Relaxed structures from a DFT study of Bi on Nb's site at the 1/2⟨111⟩ edge dislocation in Nb (Im-3m)

They can include metastable forms and reference structures, such as a clean host or a free molecule. Learned potentials proposed many of the starting structures, and made any amorphous part.

The defect in the dipole's cell (BiNb413), relaxed in PBEsol with the first 230 atoms held:
414
Lattice="32.6508 0 0 0.5205 27.8185 -2.6723 0 0 8.0168" pbc="T T T"
Nb 3.41 17.716 -1.375
Nb 6.192 17.789 -1.361
Nb 11.879 22.409 -1.353
Nb 11.954 26.943 -1.353
Nb 9.033 27.004 -1.351
Nb 8.995 17.804 -1.336
Nb 11.789 17.762 -1.32
Nb 3.279 22.367 -1.34
Nb 6.155 22.422 -1.344
Nb 9.017 22.437 -1.348
Nb 3.171 26.859 -1.346
Nb 6.121 26.969 -1.348
Nb 3.302 5.685 -0.053
Nb 6.39 5.885 -0.086
Nb 0.581 1.146 -0.026
Nb 3.584 1.307 -0.032
Nb 12.477 1.31 0.004
Nb 6.557 1.438 -0.029
Nb 9.505 1.443 -0.002
Nb 21.5 5.403 -0.008
Nb 27.224 5.407 -0.016
Nb 18.624 5.462 0.002
Nb 30.104 5.469 -0.021
Nb 0.351 5.561 -0.037
Nb 15.724 5.557 0.021
Nb 12.765 5.692 0.037
Nb 21.573 10.046 -0.038
Nb 24.371 10.016 -0.019
Nb 27.172 10.042 0.006
Nb 18.805 10.137 -0.041
Nb 29.946 10.129 0.016
Nb 16.091 10.279 -0.03
Nb 32.67 10.267 0.012
Nb 2.693 10.448 0
Nb 13.425 10.468 -0.014
Nb 5.356 10.669 -0.003
Nb 10.761 10.688 -0.009
Nb 8.059 10.792 -0.005
Nb 2.559 15.285 -0.034
Nb 13.566 15.306 0.016
Nb 5.293 15.411 -0.029
Nb 10.831 15.423 0.014
Nb 8.061 15.461 -0.008
Nb 2.405 20.04 -0.023
Nb 5.227 20.105 -0.019
Nb 8.063 20.132 -0.009
Nb 10.899 20.116 -0.001
Nb 2.25 24.59 0.007
Nb 5.172 24.683 -0.001
Nb 8.065 24.728 -0.011
Nb 10.952 24.707 -0.021
Nb 9.659 5.895 0.06
Nb 4.67 8.166 1.25
Nb 7.227 8.385 1.241
Nb 32.135 3.3 1.299
Nb 2.482 3.455 1.286
Nb 5.515 3.633 1.29
Nb 8.533 3.694 1.328
Nb 20.587 7.726 1.312
Nb 23.418 7.691 1.316
Nb 26.255 7.699 1.328
Nb 29.085 7.746 1.334
Nb 17.778 7.8 1.318
Nb 31.895 7.833 1.331
Nb 15.009 7.916 1.344
Nb 2.006 7.959 1.305
Nb 31.684 12.628 1.341
Nb 1.711 12.812 1.332
Nb 15.299 12.77 1.318
Nb 4.395 12.996 1.317
Nb 12.624 12.958 1.338
Nb 7.131 13.103 1.322
Nb 9.905 13.091 1.343
Nb 4.333 17.747 1.3
Nb 7.125 17.8 1.319
Nb 9.928 17.796 1.343
Nb 4.239 22.39 1.33
Nb 7.11 22.431 1.327
Nb 9.97 22.432 1.323
Nb 4.16 26.903 1.324
Nb 12.938 26.906 1.319
Nb 7.095 26.991 1.324
Nb 10.002 26.994 1.32
Nb 14.587 3.4 1.363
Nb 11.556 3.588 1.361
Nb 12.324 8.103 1.392
Nb 9.76 8.363 1.449
Nb 12.713 17.734 1.354
Nb 1.583 1.199 2.643
Nb 4.579 1.356 2.639
Nb 7.54 1.46 2.65
Nb 31.067 5.497 2.647
Nb 1.327 5.598 2.631
Nb 4.307 5.744 2.611
Nb 7.445 5.911 2.619
Nb 22.504 10.029 2.639
Nb 19.723 10.1 2.63
Nb 16.988 10.227 2.637
Nb 0.761 15.171 2.644
Nb 3.465 15.334 2.638
Nb 6.213 15.436 2.649
Nb 3.344 20.066 2.65
Nb 11.918 24.685 2.648
Nb 13.477 1.254 2.675
Nb 10.491 1.409 2.674
Nb 19.585 5.438 2.669
Nb 25.314 5.388 2.658
Nb 28.182 5.424 2.655
Nb 16.697 5.521 2.687
Nb 13.761 5.641 2.702
Nb 10.708 5.841 2.738
Nb 25.306 10.019 2.662
Nb 28.101 10.064 2.683
Nb 30.86 10.171 2.688
Nb 0.913 10.322 2.68
Nb 14.311 10.4 2.653
Nb 3.578 10.52 2.668
Nb 11.655 10.622 2.663
Nb 6.257 10.727 2.669
Nb 8.96 10.781 2.669
Nb 14.467 15.253 2.684
Nb 11.748 15.392 2.689
Nb 8.987 15.458 2.673
Nb 6.172 20.118 2.656
Nb 9.008 20.131 2.667
Nb 11.842 20.102 2.672
Nb 3.228 24.626 2.676
Nb 6.139 24.705 2.668
Nb 9.026 24.729 2.659
Nb 5.519 8.267 3.889
Nb 30.165 3.218 3.98
Nb 0.478 3.348 3.967
Nb 15.587 3.345 4.031
Nb 3.492 3.516 3.958
Nb 12.568 3.525 4.036
Nb 6.523 3.672 3.973
Nb 9.539 3.677 4.014
Nb 21.529 7.71 3.985
Nb 24.364 7.689 3.992
Nb 27.2 7.711 4.003
Nb 18.711 7.77 3.987
Nb 30.025 7.771 4.008
Nb 0.172 7.871 3.996
Nb 15.926 7.873 4.006
Nb 2.905 8.016 3.965
Nb 13.208 8.029 4.043
Nb 8.07 8.384 3.988
Nb 16.19 12.708 3.986
Nb 32.579 12.689 4.011
Nb 2.602 12.876 4
Nb 13.518 12.897 4.004
Nb 5.299 13.046 3.986
Nb 8.057 13.111 4.001
Nb 10.819 13.059 4.019
Nb 2.492 17.678 3.969
Nb 5.261 17.772 3.977
Nb 8.06 17.805 4
Nb 10.86 17.782 4.021
Nb 5.198 22.408 4.001
Nb 8.063 22.436 3.999
Nb 10.923 22.423 3.994
Nb 2.176 26.812 4.002
Nb 5.144 26.94 3.997
Nb 8.065 27.003 3.995
Nb 10.976 26.972 3.992
Nb 10.613 8.295 4.126
Nb 2.585 1.254 5.315
Nb 5.571 1.402 5.312
Nb 11.483 1.362 5.349
Nb 8.523 1.462 5.334
Nb 20.543 5.418 5.339
Nb 26.268 5.395 5.329
Nb 29.142 5.445 5.326
Nb 32.032 5.528 5.313
Nb 2.31 5.639 5.299
Nb 5.342 5.82 5.266
Nb 23.437 10.02 5.318
Nb 26.24 10.027 5.343
Nb 20.645 10.069 5.304
Nb 17.893 10.18 5.306
Nb 15.199 10.337 5.321
Nb 1.804 10.383 5.349
Nb 12.541 10.544 5.335
Nb 4.464 10.599 5.34
Nb 9.86 10.743 5.339
Nb 7.158 10.771 5.339
Nb 1.658 15.23 5.313
Nb 4.376 15.377 5.312
Nb 7.136 15.454 5.328
Nb 4.285 20.088 5.324
Nb 7.117 20.128 5.332
Nb 9.954 20.126 5.343
Nb 4.203 24.656 5.346
Nb 7.102 24.72 5.337
Nb 9.988 24.722 5.328
Nb 17.661 5.49 5.352
Nb 14.746 5.596 5.37
Nb 11.752 5.76 5.393
Nb 8.58 5.912 5.356
Nb 29.026 10.093 5.359
Nb 31.768 10.217 5.36
Nb 9.91 15.445 5.353
Nb 12.66 15.353 5.362
Nb 31.147 3.257 6.648
Nb 1.477 3.4 6.634
Nb 4.504 3.579 6.631
Nb 3.794 8.084 6.621
Nb 6.368 8.347 6.551
Nb 16.581 3.294 6.699
Nb 13.58 3.459 6.709
Nb 10.547 3.64 6.699
Nb 7.53 3.692 6.659
Nb 19.647 7.746 6.658
Nb 22.473 7.699 6.658
Nb 25.31 7.691 6.669
Nb 28.143 7.726 6.677
Nb 16.848 7.834 6.669
Nb 30.961 7.8 6.679
Nb 1.093 7.912 6.66
Nb 14.101 7.968 6.701
Nb 8.903 8.386 6.742
Nb 17.082 12.647 6.652
Nb 30.786 12.571 6.689
Nb 0.82 12.751 6.68
Nb 14.409 12.833 6.669
Nb 3.497 12.938 6.667
Nb 11.725 13.014 6.689
Nb 6.211 13.083 6.66
Nb 8.982 13.107 6.681
Nb 11.458 8.194 6.768
Nb 25.279 17.045 -1.355
Nb 22.574 17.086 -1.356
Nb 27.981 17.196 -1.364
Nb 30.639 17.414 -1.37
Nb 0.671 17.583 -1.378
Nb 20.585 22.063 -1.367
Nb 17.647 22.233 -1.368
Nb 14.755 22.345 -1.358
Nb 17.928 26.64 -1.355
Nb 14.925 26.809 -1.352
Nb 19.89 17.273 -1.342
Nb 17.232 17.494 -1.332
Nb 14.541 17.655 -1.318
Bi 23.843 21.966 -1.328
Nb 27.189 21.992 -1.319
Nb 30.143 22.161 -1.326
Nb 33.046 22.278 -1.336
Nb 23.894 26.392 -1.339
Nb 26.85 26.425 -1.327
Nb 20.925 26.478 -1.35
Nb 29.833 26.559 -1.327
Nb 32.834 26.713 -1.337
Nb 21.792 19.505 -0.129
Nb 24.353 0.841 -0.001
Nb 21.432 0.867 0.002
Nb 27.282 0.886 -0.004
Nb 18.478 0.975 0.003
Nb 30.24 1 -0.014
Nb 15.481 1.139 0.006
Nb 24.36 5.389 -0.013
Nb 24.382 14.702 -0.02
Nb 21.622 14.765 -0.036
Nb 27.14 14.757 -0.005
Nb 18.921 14.935 -0.019
Nb 29.84 14.924 -0.018
Nb 16.25 15.131 0
Nb 32.516 15.11 -0.027
Nb 24.387 19.418 0.007
Nb 19.212 19.793 -0.035
Nb 29.533 19.784 0.002
Nb 32.265 19.929 -0.019
Nb 16.496 19.96 -0.009
Nb 13.713 20.061 0.003
Nb 25.9 24.155 0.012
Nb 19.834 24.324 -0.024
Nb 28.926 24.292 0.018
Nb 16.822 24.497 -0.033
Nb 31.942 24.462 0.016
Nb 13.863 24.628 -0.028
Nb 26.92 19.524 0.082
Nb 22.833 24.28 0.051
Nb 20.496 3.15 1.34
Nb 23.393 3.106 1.33
Nb 26.283 3.119 1.322
Nb 17.568 3.248 1.35
Nb 29.19 3.186 1.313
Nb 20.691 12.437 1.294
Nb 23.451 12.361 1.308
Nb 26.226 12.374 1.333
Nb 28.977 12.47 1.345
Nb 17.975 12.585 1.301
Nb 23.48 17.034 1.316
Nb 26.182 17.069 1.31
Nb 20.777 17.202 1.328
Nb 28.863 17.281 1.31
Nb 18.122 17.433 1.338
Nb 31.526 17.477 1.3
Nb 1.577 17.634 1.295
Nb 21.638 21.996 1.267
Nb 18.635 22.193 1.302
Nb 31.107 22.207 1.343
Nb 1.357 22.311 1.334
Nb 15.715 22.315 1.313
Nb 12.836 22.393 1.32
Nb 24.882 26.373 1.331
Nb 27.847 26.458 1.339
Nb 18.922 26.585 1.323
Nb 30.835 26.609 1.341
Nb 1.182 26.764 1.332
Nb 15.924 26.755 1.32
Nb 15.447 17.61 1.351
Nb 28.149 22.058 1.357
Nb 21.898 26.474 1.353
Nb 25.08 21.873 1.459
Nb 22.675 19.451 2.542
Nb 22.537 14.731 2.641
Nb 19.816 14.871 2.644
Nb 20.108 19.734 2.609
Nb 0.54 19.97 2.648
Nb 17.819 24.437 2.643
Nb 14.841 24.589 2.644
Nb 25.326 0.84 2.665
Nb 19.464 0.94 2.669
Nb 22.41 0.857 2.67
Nb 28.257 0.91 2.662
Nb 31.234 1.044 2.654
Nb 16.48 1.086 2.677
Nb 22.452 5.396 2.663
Nb 25.306 14.705 2.659
Nb 28.046 14.808 2.666
Nb 30.733 14.989 2.65
Nb 17.142 15.069 2.668
Nb 25.203 19.4 2.747
Nb 27.763 19.654 2.716
Nb 30.433 19.841 2.665
Nb 17.413 19.916 2.656
Nb 14.646 20.035 2.675
Nb 23.889 24.134 2.669
Nb 20.854 24.239 2.652
Nb 26.915 24.182 2.683
Nb 29.95 24.357 2.688
Nb 32.938 24.508 2.683
Nb 22.688 21.907 3.867
Nb 21.465 3.127 4.01
Nb 24.357 3.102 3.999
Nb 27.25 3.136 3.989
Nb 18.55 3.209 4.021
Nb 21.607 12.402 3.968
Nb 24.377 12.356 3.989
Nb 27.148 12.397 4.011
Nb 18.874 12.528 3.968
Nb 29.884 12.519 4.017
Nb 24.373 17.014 3.986
Nb 21.678 17.126 3.998
Nb 27.087 17.133 3.981
Nb 19.009 17.359 4.002
Nb 29.749 17.352 3.975
Nb 32.42 17.534 3.968
Nb 16.343 17.556 4.018
Nb 13.629 17.699 4.027
Nb 19.638 22.125 3.971
Nb 29.154 22.124 4.023
Nb 32.084 22.244 4.011
Nb 2.319 22.339 4.005
Nb 16.689 22.278 3.981
Nb 13.794 22.372 3.991
Nb 22.905 26.391 4.01
Nb 25.882 26.433 3.989
Nb 19.922 26.521 3.999
Nb 28.844 26.512 4.014
Nb 16.924 26.696 3.991
Nb 31.834 26.663 4.01
Nb 13.928 26.86 3.993
Nb 26.131 21.937 4.06
Nb 20.954 19.601 5.237
Nb 23.382 0.837 5.343
Nb 26.294 0.85 5.338
Nb 20.457 0.891 5.346
Nb 29.245 0.953 5.331
Nb 32.235 1.097 5.322
Nb 14.478 1.197 5.349
Nb 23.406 5.39 5.333
Nb 23.458 14.709 5.319
Nb 26.228 14.724 5.34
Nb 20.717 14.81 5.313
Nb 28.946 14.864 5.331
Nb 18.031 15 5.333
Nb 31.625 15.049 5.32
Nb 23.511 19.441 5.265
Nb 18.322 19.861 5.318
Nb 31.347 19.888 5.331
Nb 1.473 20.004 5.319
Nb 15.575 19.998 5.342
Nb 12.777 20.086 5.346
Nb 21.872 24.201 5.32
Nb 24.941 24.244 5.286
Nb 18.84 24.368 5.314
Nb 15.831 24.545 5.313
Nb 12.886 24.66 5.319
Nb 17.484 1.029 5.351
Nb 15.358 15.192 5.351
Nb 26.088 19.426 5.434
Nb 28.648 19.713 5.357
Nb 27.934 24.251 5.357
Nb 30.949 24.413 5.363
Nb 1.27 24.551 5.353
Nb 22.527 12.378 6.646
Nb 19.78 12.48 6.639
Nb 22.428 3.112 6.678
Nb 25.318 3.108 6.668
Nb 19.524 3.175 6.691
Nb 28.217 3.16 6.658
Nb 25.301 12.361 6.668
Nb 28.064 12.43 6.687

The defect in the dipole's cell (BiNb413), relaxed in PBEsol with the first 229 atoms held:
414
Lattice="32.6508 0 0 0.5205 27.8185 -2.6723 0 0 8.0168" pbc="T T T"
Nb 3.41 17.716 -1.375
Nb 6.192 17.789 -1.361
Nb 11.879 22.409 -1.353
Nb 11.954 26.943 -1.353
Nb 9.033 27.004 -1.351
Nb 8.995 17.804 -1.336
Nb 11.789 17.762 -1.32
Nb 6.155 22.422 -1.344
Nb 9.017 22.437 -1.348
Nb 3.171 26.859 -1.346
Nb 6.121 26.969 -1.348
Nb 3.302 5.685 -0.053
Nb 6.39 5.885 -0.086
Nb 3.584 1.307 -0.032
Nb 12.477 1.31 0.004
Nb 6.557 1.438 -0.029
Nb 9.505 1.443 -0.002
Nb 21.5 5.403 -0.008
Nb 27.224 5.407 -0.016
Nb 18.624 5.462 0.002
Nb 30.104 5.469 -0.021
Nb 0.351 5.561 -0.037
Nb 15.724 5.557 0.021
Nb 12.765 5.692 0.037
Nb 21.573 10.046 -0.038
Nb 24.371 10.016 -0.019
Nb 27.172 10.042 0.006
Nb 18.805 10.137 -0.041
Nb 29.946 10.129 0.016
Nb 16.091 10.279 -0.03
Nb 32.67 10.267 0.012
Nb 2.693 10.448 0
Nb 13.425 10.468 -0.014
Nb 5.356 10.669 -0.003
Nb 10.761 10.688 -0.009
Nb 8.059 10.792 -0.005
Nb 2.559 15.285 -0.034
Nb 13.566 15.306 0.016
Nb 5.293 15.411 -0.029
Nb 10.831 15.423 0.014
Nb 8.061 15.461 -0.008
Nb 5.227 20.105 -0.019
Nb 8.063 20.132 -0.009
Nb 10.899 20.116 -0.001
Nb 13.863 24.626 -0.031
Nb 5.172 24.683 -0.001
Nb 8.065 24.728 -0.011
Nb 10.952 24.707 -0.021
Nb 9.659 5.895 0.06
Nb 4.67 8.166 1.25
Nb 7.227 8.385 1.241
Nb 17.57 3.249 1.349
Nb 32.135 3.3 1.299
Nb 2.482 3.455 1.286
Nb 5.515 3.633 1.29
Nb 8.533 3.694 1.328
Nb 20.587 7.726 1.312
Nb 23.418 7.691 1.316
Nb 26.255 7.699 1.328
Nb 29.085 7.746 1.334
Nb 17.778 7.8 1.318
Nb 31.895 7.833 1.331
Nb 15.009 7.916 1.344
Nb 2.006 7.959 1.305
Nb 17.977 12.588 1.302
Nb 31.684 12.628 1.341
Nb 1.711 12.812 1.332
Nb 15.299 12.77 1.318
Nb 4.395 12.996 1.317
Nb 12.624 12.958 1.338
Nb 7.131 13.103 1.322
Nb 9.905 13.091 1.343
Nb 4.333 17.747 1.3
Nb 7.125 17.8 1.319
Nb 9.928 17.796 1.343
Nb 4.239 22.39 1.33
Nb 7.11 22.431 1.327
Nb 9.97 22.432 1.323
Nb 12.837 22.391 1.317
Nb 4.16 26.903 1.324
Nb 12.938 26.906 1.319
Nb 7.095 26.991 1.324
Nb 10.002 26.994 1.32
Nb 14.587 3.4 1.363
Nb 11.556 3.588 1.361
Nb 12.324 8.103 1.392
Nb 9.76 8.363 1.449
Nb 12.713 17.734 1.354
Nb 1.583 1.199 2.643
Nb 4.579 1.356 2.639
Nb 7.54 1.46 2.65
Nb 31.067 5.497 2.647
Nb 1.327 5.598 2.631
Nb 4.307 5.744 2.611
Nb 7.445 5.911 2.619
Nb 22.504 10.029 2.639
Nb 19.723 10.1 2.63
Nb 16.988 10.227 2.637
Nb 3.465 15.334 2.638
Nb 6.213 15.436 2.649
Nb 11.918 24.685 2.648
Nb 13.477 1.254 2.675
Nb 10.491 1.409 2.674
Nb 19.585 5.438 2.669
Nb 22.454 5.392 2.662
Nb 28.182 5.424 2.655
Nb 16.697 5.521 2.687
Nb 13.761 5.641 2.702
Nb 10.708 5.841 2.738
Nb 25.306 10.019 2.662
Nb 28.101 10.064 2.683
Nb 30.86 10.171 2.688
Nb 0.913 10.322 2.68
Nb 14.311 10.4 2.653
Nb 3.578 10.52 2.668
Nb 11.655 10.622 2.663
Nb 6.257 10.727 2.669
Nb 8.96 10.781 2.669
Nb 14.467 15.253 2.684
Nb 11.748 15.392 2.689
Nb 8.987 15.458 2.673
Nb 6.172 20.118 2.656
Nb 9.008 20.131 2.667
Nb 11.842 20.102 2.672
Nb 6.139 24.705 2.668
Nb 9.026 24.729 2.659
Nb 5.519 8.267 3.889
Nb 0.478 3.348 3.967
Nb 15.587 3.345 4.031
Nb 3.492 3.516 3.958
Nb 12.568 3.525 4.036
Nb 6.523 3.672 3.973
Nb 9.539 3.677 4.014
Nb 21.529 7.71 3.985
Nb 24.364 7.689 3.992
Nb 27.2 7.711 4.003
Nb 18.711 7.77 3.987
Nb 30.025 7.771 4.008
Nb 0.172 7.871 3.996
Nb 15.926 7.873 4.006
Nb 2.905 8.016 3.965
Nb 13.208 8.029 4.043
Nb 8.07 8.384 3.988
Nb 16.19 12.708 3.986
Nb 32.579 12.689 4.011
Nb 2.602 12.876 4
Nb 13.518 12.897 4.004
Nb 5.299 13.046 3.986
Nb 8.057 13.111 4.001
Nb 10.819 13.059 4.019
Nb 13.632 17.699 4.026
Nb 5.261 17.772 3.977
Nb 8.06 17.805 4
Nb 10.86 17.782 4.021
Nb 5.198 22.408 4.001
Nb 8.063 22.436 3.999
Nb 10.923 22.423 3.994
Nb 5.144 26.94 3.997
Nb 13.928 26.86 3.991
Nb 8.065 27.003 3.995
Nb 10.976 26.972 3.992
Nb 10.613 8.295 4.126
Nb 14.479 1.197 5.348
Nb 2.585 1.254 5.315
Nb 5.571 1.402 5.312
Nb 11.483 1.362 5.349
Nb 8.523 1.462 5.334
Nb 20.543 5.418 5.339
Nb 26.268 5.395 5.329
Nb 29.142 5.445 5.326
Nb 32.032 5.528 5.313
Nb 2.31 5.639 5.299
Nb 5.342 5.82 5.266
Nb 23.437 10.02 5.318
Nb 26.24 10.027 5.343
Nb 20.645 10.069 5.304
Nb 17.893 10.18 5.306
Nb 15.199 10.337 5.321
Nb 1.804 10.383 5.349
Nb 12.541 10.544 5.335
Nb 4.464 10.599 5.34
Nb 9.86 10.743 5.339
Nb 7.158 10.771 5.339
Nb 1.658 15.23 5.313
Nb 4.376 15.377 5.312
Nb 7.136 15.454 5.328
Nb 4.285 20.088 5.324
Nb 7.117 20.128 5.332
Nb 9.954 20.126 5.343
Nb 12.782 20.083 5.344
Nb 4.203 24.656 5.346
Nb 7.102 24.72 5.337
Nb 9.988 24.722 5.328
Nb 12.888 24.658 5.317
Nb 17.661 5.49 5.352
Nb 14.746 5.596 5.37
Nb 11.752 5.76 5.393
Nb 8.58 5.912 5.356
Nb 29.026 10.093 5.359
Nb 31.768 10.217 5.36
Nb 15.363 15.196 5.351
Nb 9.91 15.445 5.353
Nb 12.66 15.353 5.362
Nb 31.147 3.257 6.648
Nb 1.477 3.4 6.634
Nb 4.504 3.579 6.631
Nb 3.794 8.084 6.621
Nb 6.368 8.347 6.551
Nb 16.581 3.294 6.699
Nb 13.58 3.459 6.709
Nb 10.547 3.64 6.699
Nb 7.53 3.692 6.659
Nb 19.647 7.746 6.658
Nb 22.473 7.699 6.658
Nb 25.31 7.691 6.669
Nb 28.143 7.726 6.677
Nb 16.848 7.834 6.669
Nb 30.961 7.8 6.679
Nb 1.093 7.912 6.66
Nb 14.101 7.968 6.701
Nb 8.903 8.386 6.742
Nb 17.082 12.647 6.652
Nb 0.82 12.751 6.68
Nb 14.409 12.833 6.669
Nb 3.497 12.938 6.667
Nb 11.725 13.014 6.689
Nb 6.211 13.083 6.66
Nb 8.982 13.107 6.681
Nb 11.458 8.194 6.768
Nb 23.669 21.882 -1.484
Nb 25.284 17.025 -1.355
Nb 27.993 17.177 -1.362
Nb 30.653 17.407 -1.369
Nb 0.678 17.586 -1.378
Nb 20.606 22.083 -1.383
Nb 17.652 22.237 -1.369
Nb 14.755 22.34 -1.359
Nb 20.91 26.482 -1.355
Nb 26.864 26.453 -1.367
Nb 17.917 26.647 -1.36
Nb 14.92 26.811 -1.355
Nb 22.585 17.085 -1.348
Nb 19.91 17.304 -1.344
Nb 17.25 17.503 -1.33
Nb 14.547 17.657 -1.319
Nb 27.11 21.971 -1.289
Nb 30.122 22.163 -1.327
Nb 33.047 22.283 -1.339
Nb 3.28 22.369 -1.343
Nb 23.884 26.376 -1.345
Nb 29.833 26.55 -1.339
Nb 32.829 26.71 -1.341
Nb 24.397 19.425 -0.056
Nb 21.855 19.548 -0.118
Nb 25.922 24.263 -0.068
Nb 24.355 0.834 -0.013
Nb 21.438 0.864 -0.008
Nb 27.273 0.871 -0.016
Nb 18.477 0.984 -0.002
Nb 30.235 0.992 -0.022
Nb 0.583 1.147 -0.028
Nb 15.477 1.144 0.003
Nb 24.361 5.388 -0.013
Nb 24.375 14.702 -0.019
Nb 21.623 14.771 -0.031
Nb 27.139 14.751 0
Nb 18.929 14.945 -0.014
Nb 29.847 14.914 -0.013
Nb 16.256 15.134 0.001
Nb 32.522 15.107 -0.026
Nb 19.239 19.811 -0.033
Nb 29.56 19.764 0.006
Nb 32.275 19.932 -0.018
Nb 2.41 20.039 -0.028
Nb 16.506 19.956 -0.008
Nb 13.716 20.059 0.001
Nb 22.854 24.17 -0.032
Nb 19.825 24.322 -0.039
Nb 28.919 24.291 0.004
Nb 16.813 24.5 -0.039
Nb 31.933 24.458 0.01
Nb 2.249 24.591 0.004
Nb 26.986 19.475 0.094
Nb 20.497 3.149 1.339
Nb 23.394 3.104 1.327
Nb 26.284 3.118 1.317
Nb 29.191 3.185 1.308
Nb 20.689 12.441 1.296
Nb 23.447 12.364 1.309
Nb 26.221 12.374 1.333
Nb 28.975 12.467 1.346
Nb 23.485 17.057 1.316
Nb 26.19 17.069 1.318
Nb 20.79 17.219 1.329
Nb 28.883 17.247 1.309
Nb 18.135 17.44 1.338
Nb 31.544 17.469 1.302
Nb 1.583 17.631 1.294
Nb 21.561 22.016 1.293
Bi 24.876 21.963 1.316
Nb 28.166 22.035 1.344
Nb 18.613 22.191 1.298
Nb 31.111 22.202 1.342
Nb 1.357 22.314 1.332
Nb 15.716 22.309 1.309
Nb 21.91 26.444 1.312
Nb 24.873 26.39 1.324
Nb 27.835 26.454 1.335
Nb 18.92 26.593 1.31
Nb 30.826 26.602 1.337
Nb 1.177 26.762 1.329
Nb 15.918 26.759 1.316
Nb 15.454 17.608 1.351
Nb 22.689 19.451 2.54
Nb 22.532 14.735 2.639
Nb 0.764 15.168 2.643
Nb 20.125 19.742 2.629
Nb 0.546 19.971 2.649
Nb 3.347 20.067 2.647
Nb 20.819 24.28 2.639
Nb 17.805 24.45 2.631
Nb 14.839 24.589 2.639
Nb 22.41 0.848 2.665
Nb 25.327 0.847 2.661
Nb 19.468 0.935 2.668
Nb 28.264 0.913 2.66
Nb 31.234 1.043 2.651
Nb 16.48 1.087 2.673
Nb 25.315 5.392 2.657
Nb 25.299 14.704 2.66
Nb 28.048 14.794 2.67
Nb 19.82 14.883 2.652
Nb 30.739 14.978 2.655
Nb 17.146 15.072 2.669
Nb 25.273 19.429 2.706
Nb 27.822 19.572 2.748
Nb 30.45 19.833 2.67
Nb 17.423 19.916 2.657
Nb 14.649 20.029 2.673
Nb 26.882 24.179 2.677
Nb 23.813 24.255 2.713
Nb 29.912 24.334 2.682
Nb 32.926 24.506 2.681
Nb 3.23 24.627 2.674
Nb 22.617 21.955 3.931
Nb 21.466 3.129 4.005
Nb 24.358 3.104 3.995
Nb 27.251 3.136 3.988
Nb 18.55 3.21 4.016
Nb 30.168 3.218 3.98
Nb 21.604 12.406 3.969
Nb 24.372 12.356 3.99
Nb 27.144 12.395 4.013
Nb 18.875 12.534 3.971
Nb 29.885 12.514 4.019
Nb 24.391 17.018 3.991
Nb 27.09 17.105 3.983
Nb 21.682 17.155 3.999
Nb 29.766 17.333 3.983
Nb 19.024 17.378 4.008
Nb 32.432 17.53 3.971
Nb 16.356 17.56 4.02
Nb 2.494 17.678 3.967
Nb 29.118 22.098 4.022
Nb 19.603 22.152 3.967
Nb 32.072 22.247 4.01
Nb 2.32 22.344 4.001
Nb 16.676 22.276 3.979
Nb 13.794 22.367 3.988
Nb 22.88 26.448 4.013
Nb 25.86 26.381 3.992
Nb 19.913 26.542 3.987
Nb 28.834 26.492 4.002
Nb 16.918 26.705 3.986
Nb 31.829 26.654 4.006
Nb 2.176 26.812 3.999
Nb 26.061 21.89 4.126
Nb 23.574 19.417 5.224
Nb 23.385 0.845 5.331
Nb 20.448 0.906 5.333
Nb 26.302 0.853 5.328
Nb 29.244 0.944 5.327
Nb 17.477 1.037 5.343
Nb 32.232 1.091 5.32
Nb 23.407 5.39 5.333
Nb 23.45 14.711 5.318
Nb 26.221 14.722 5.338
Nb 20.719 14.825 5.315
Nb 28.95 14.851 5.339
Nb 18.038 15.012 5.337
Nb 31.63 15.046 5.322
Nb 21.013 19.68 5.269
Nb 18.337 19.869 5.322
Nb 31.356 19.889 5.333
Nb 1.476 20.01 5.316
Nb 15.58 19.997 5.343
Nb 24.866 24.13 5.33
Nb 21.837 24.203 5.314
Nb 27.899 24.213 5.346
Nb 18.802 24.391 5.307
Nb 15.819 24.546 5.31
Nb 1.269 24.551 5.349
Nb 26.102 19.429 5.435
Nb 28.667 19.706 5.379
Nb 30.935 24.401 5.352
Nb 22.523 12.379 6.646
Nb 19.779 12.483 6.64
Nb 22.432 3.113 6.675
Nb 25.322 3.106 6.665
Nb 19.527 3.178 6.687
Nb 28.22 3.157 6.655
Nb 25.298 12.358 6.671
Nb 28.062 12.427 6.689
Nb 30.787 12.568 6.689
